Calculated properties

rev-vdW-DF2//r2SCAN+rVV10 gives the reaction O-Si(NMe2)3* + NH3 → O-Si(NH2)(NMe2)2* + HNMe2 (co-reactant's ligand exchange; following O-H* + Si(NMe2)4 → O-Si(NMe2)3* + HNMe2; the grafted Si is bonded to one O of the surface) on α-cristobalite SiO2(101) with 4.9 single silanols per nm² (1.63 nm² cell) (remark: r2SCAN+rVV10 missed its lab check on barriers; a higher saddle may lie on the way) an activation energy Ea measured from the adsorbed state of 1.39 eV, a relative energy of the TS (separated reactants = 0) of 0.73 eV and a reverse barrier from the adsorbed products of 1.31 eV.

DFT (r2SCAN) gives the recoil ejection of SiHCl2 from the surface of Si(111), with one H on each top Si atom, then modified (added HCl: 5.2 per nm²) (kick along the outward normal to the group SiHCl2 as a whole, which has 1 Si-Si bond to the surface and whose Si lies 2.82 Å below the highest atom, 1.15 nm² cell at 0 K) a length of its Si-Si bond to the surface (before the kick) of 2.34 Å, a mean silicon-chlorine bond length within the group before the kick of 2.05 Å, a pre-kick Si-H bond length in the group of 1.48 Å and a Σq_Bader of the group before the kick of -0.23 e.

r2SCAN on r2SCAN+rVV10 geometries predicts that 2H-MoSe2 (space group P63/mmc) with Tc replacing 4.17% of the Mo atoms (6.7×10²⁰ cm⁻³) (bulk layered material, dopants in the neutral charge state, periodically repeated, pristine-host r2SCAN+rVV10 cell, C2v (mm2) point symmetry at the dopant site, without SOC) (remark: not checked against measurements; another form is close in energy, and other methods may prefer it) has a ΔEV on doping (host-core aligned) of -0.026 eV, a fraction of spectral weight preserved at the valence band edge of 96 %, a projection of the VBM state onto Tc of 3.7 %, a VBM exchange splitting ΔEex (minority − majority) of 0.049 eV, an EC(doped) − EC(undoped) with the host cores aligned of -0.031 eV and a Bloch spectral weight of the CB edge of 64 %.

DFT (r2SCAN) gives interstitial Ru in amorphous Y2Si2O7 (average of the lowest-energy sites of the cells) (remark: not checked against measurements; a learned potential made the glass) a charge-state transition level (3+/4+) referenced to the VBM of 0.92 eV.

HSE06 on r2SCAN+rVV10 geometries predicts that (Nd, Ta) co-doped anatase TiO2 (1 Nd_Ti + 1 Ta_Ti in 16 f.u.) (most stable arrangement identified, cell fully relaxed at 0 GPa) (remark: the same calculation in r2SCAN+rVV10 missed its lab check; the rutile cell is partly reconstructed; the rutile cell can't hold a distortion that may lower it; the frozen 4f shell biases this method; these methods wrongly put other TiO2 phases below rutile) has an energy relative to rutile of -90.2 meV per formula unit.

r2SCAN ΔSCF on r2SCAN+rVV10 geometries gives an O atom (bonded to C; O-C 1.14 Å; one of 3 alike) of intact adsorbed dicobalt hexacarbonyl tert-butylacetylene on bare (010) surface of NiSi (space group Pnma, b < a and b < c) (adsorbate coverage of 0.44 per nm²) (remark: not checked against measurements; the thin slab distorts; the surface is metastable, as it has a lower form; partly dissociated, with a bond stretched by over 18%; a bond of the surface opens; a charge-transfer final state, so the main line may lie higher) a ΔEB(O 1s) + Φ(adsorbate-free surface), relative to gaseous Co2(CO)6(HC≡CtBu), O bonded to C of -2.01 eV and a final-state (screening) part of the O 1s shift (relative to O bonded to C in gaseous CCTBA, after adding the adsorbate-free surface's work function) of -1.83 eV.

RPBE//rev-vdW-DF2 gives the reaction Ni(CH2CHCH2)(Cp)* → Ni(CH2CCH2)(Cp)* + H* on Ni-terminated δ-Ni2Si(100) (axes b < a < c) precovered with 4.8 I per nm² (1.05 nm² of surface per periodic cell) (remark: the barrier may be too high, as the path starts above the reactants' lowest state; the layer rearranges into a higher form than its reference, and a lower one may exist; a lower path may have been missed; the reactant is unbound in this method, so this means little) a transition-state energy relative to the adsorbed reactant of 1.35 eV.

optB88-vdW//rev-vdW-DF2 gives CF2CCHC(CF2)OH on the (101) face of Al/Cu-terminated θ-CuAl2 (remark: the same calculation in rev-vdW-DF2 missed its lab check) an adsorption energy (negative values indicate binding) of -2.44 eV and a formation energy with H2O(g), CH4(g), HF(g) and H2(g) as reference species of 8.71 eV.

HSE06 on r2SCAN geometries predicts that an O atom (bonded to 1 Ga and 2 Zn; 3.88 Å from the defect) at an O vacancy with one H 2.7 Å away (charge -1; as H on metal; the missing O was bonded to 1 In and 3 Zn; the metals nearest to the vacant site are In at 1.4 Å, Zn at 2.2 Å, Zn at 2.4 Å, Zn at 3.0 Å and In at 3.2 Å) in amorphous InGaZnO4 (remark: such values missed their lab check; a learned potential made the glass; metals trap two of the electrons, and in HSE06 such forms are almost never as stable as charge +1; includes a lasting rearrangement of the glass) has a ¹⁷O QCC (C_Q) of 4.93 MHz.

PBEsol on r2SCAN geometries gives a rhodium dopant on a silicon site (Rh_{Si}) in Mo3Si [Pm-3n] (remark: not checked against measurements) a Rh impurity formation energy, referenced to bulk Rh and bulk Si of 1.41 eV.

DFT (r2SCAN) gives an N atom (bonded to 5 Ta at 2.11 to 2.34 Å and 1 Hf at 2.51 Å; 3.0 Å from the defect's centre; 0.4 Å outside the electrode's outer plane) at H on O's site (1.9 Å into the amorphous HfO2 from the electrode's outer plane) in a stack of TaN(001)/amorphous HfO2/TaN(001) with an excess of 4.8 O atoms nm⁻² (remark: one small model of the interface; the stack has a lower, rebuilt form; includes a wider rearrangement of the stack; atoms move off their sites) a ground-state Bader charge of N of -1.77 e.

DFT (r2SCAN) predicts that the hydrogen-lithium pair (H_{i}–Li_{Al}) in AlN (charge -1, C3v symmetry, local vibrational mode: the 2nd highest of 2, mostly of atoms other than the defect's H and Li, in a phonon gap) (remark: its lab check passed, but had no case like this) has a mode frequency (harmonic) of 600 cm^-1.

RPBE gives cluster of 3 Re atoms on Ta(110) (lowest-energy isomer identified, without surface reaction) (remark: the same calculation in r2SCAN+rVV10 missed its lab check) an energy released per atom when isolated adatoms aggregate into the cluster (positive if exothermic) of 0.02 eV, an E_(N−1) + E1 − EN (adsorbed clusters and isolated adatom) of 0.24 eV, a ΔE per atom relative to bulk metal of 0.71 eV and a cohesive energy per atom of the adsorbed cluster, including its bonding to the surface, vs. free atoms (positive = bound) of 6.33 eV.

harmonic transition-state theory on RPBE//rev-vdW-DF2 predicts that the reaction CCHC* → CHC* + C* on Si-terminated HfSi(210) (axes b < c < a) (remark: the surface itself rearranges) has a common logarithm of the rate constant of the back reaction in s⁻¹ per site, at 300 °C and unit coverages of 4.2.

DFT (r2SCAN) gives an In atom (bonded to 6 O; 3.86 Å from the defect) at an O vacancy holding one H (charge +1; as H on metal; the missing O was bonded to 1 In and 2 Zn; nearest metals Zn at 1.9 Å, Zn at 2.0 Å, In at 2.1 Å, In at 3.3 Å and Ga at 3.4 Å) in amorphous In-Ga-Zn-O (In:Ga:Zn = 3:1:2) (remark: such values missed their lab check, which had only other elements; a learned potential made the glass) a ¹¹⁵In NMR quadrupolar coupling parameter C_Q of -219 MHz and an asymmetry parameter η of the electric field gradient tensor of 0.60.

hybrid DFT (HSE06) predicts that a technetium dopant on a silicon site (Tc_{Si}) in β-Si3N4 (charge +1, spin 1, about Cs symmetry, nucleus: Si with 4 N at 1.72 to 1.75 Å, 3.09 Å from the atom with the most spin, mean of 2 alike) (remark: the isotropic part lacks core polarization) has a ²⁹Si principal hyperfine coupling constant (smallest in magnitude) of -7.51 MHz, a middle principal silicon-29 HFC value by magnitude of -7.55 MHz and a largest-magnitude principal value of the ²⁹Si hyperfine tensor of -10.1 MHz.

B2GP-PLYP-D3(BJ)//ωB97X-D3(BJ) predicts that the gas-phase ion-pair formation e⁻ + Al(OH)(Me-amd)2 → Al(Me-amd)2⁺ + OH⁻ + e⁻ (Me-amd: N,N'-dimethylacetamidinato) (remark: not checked against measurements) has a reaction threshold energy from thermochemistry at 0 K of 7.45 eV.

rev-vdW-DF2 predicts that RuCp2 adsorbed on Pt(111), with a quarter layer of O in fcc hollows (2×2) (associative (non-dissociative) adsorption at 0.94 nm⁻²) (remark: partly dissociated, with a bond stretched by over 18%; a bond of the surface opens) has a shortest interfacial C-Pt bond, adsorbate C to substrate Pt of 2.09 Å.

rev-vdW-DF2 predicts that solid Mo(dmamp)2(NtBu)2 (hypothetical molecular crystal built by substitution into the W analogue's structure, P-1, 2 f.u. per primitive cell) (remark: this method missed its lab check on differences between like compounds; melting and decomposition are ignored; this method overstates metal-organics' vapor pressures, on average over tenfold; this functional's sublimation energies depend on the pseudopotentials) has a common logarithm of the equilibrium vapor pressure in Pa at 25 °C of -3.9, a common logarithm of the equilibrium vapor pressure in Pa at 100 °C of 0.5, a common logarithm of the equilibrium vapor pressure in Pa at 150 °C of 2.6, a common logarithm of the equilibrium vapor pressure in Pa at 200 °C of 4.2 and a sublimation point at 1 Torr of 411 K.

HSE06 on r2SCAN geometries gives a Zn atom (bonded to 4 O; 2.65 Å from the defect) at interstitial H (charge -1; as a hydroxyl; nearest metals Zn at 2.6 Å, Zn at 2.7 Å, Zn at 2.9 Å, Ga at 3.0 Å and In at 3.2 Å) in amorphous In-Ga-Zn-O (In:Ga:Zn = 1:3:6) (remark: such values missed their lab check; a learned potential made the glass; it may ionize in a larger cell; metals trap two of the electrons, and in HSE06 such forms are almost never as stable as charge +1; the sign means little, as η is near 1) a ⁶⁷Zn quadrupole coupling C_Q (eQV_zz/h) of 10.8 MHz.

DFT-PBEsol gives diffusion of the interstitial C along the coincidence interface of Al3Sc(111) with N-terminated TiN(111) (1:4 coincidence cell, rotation angle 0°, TiN strained by -3.4% and -3.4%) (remark: the same calculation in r2SCAN missed its lab check; an idealized interface) an energy of the defect at the boundary minus that of the same defect in bulk Al3Sc of -0.10 eV.

r2SCAN on r2SCAN+rVV10 geometries predicts that a C atom (in CH3In; bonded to 3 H and In) of reacted InMe3 (split into CH3In (on Co and Si), CH3 (on Co and Si) and CH3 (on Si)) on CoSi2(111) (bare, Si-Co-Si termination) (adsorbate coverage of 0.91 per nm²) (remark: other products may be lower) has a ground-state Bader charge of C of -0.40 e, a final-state Bader charge of C, including the core-hole charge of -1.18 e and an adsorbate Bader electron gain in the core-hole state (overstates charge transfer) of 0.81.

G₀W₀@r2SCAN + r2SCAN relaxation energies predicts that Rh on Ga's site in zinc-blende GaP [F-43m] (remark: less sure for a partly filled d or f shell; not converged with the cell's size; not checked against measurements) has a charge-state transition level (0/1+) referenced to the VBM of 0.67 eV and a charge-state transition level (1−/0) referenced to the VBM of 1.35 eV.

DFT (r2SCAN) predicts that a free-standing 0.64 nm diameter [001] nanowire of Ta2Si [I4/mcm] (10 atoms per repeat, as Ta6Si4) (remark: not checked against measurements; magnetic here, unlike the bulk, perhaps spuriously) has an excess energy with respect to bulk at 0 K with diamond-cubic silicon as the reference for surplus atoms of 1.719 eV atom⁻¹ and an E_excess/A_nominal at 0 K (surplus atoms vs. diamond Si) of 2.73 J/m².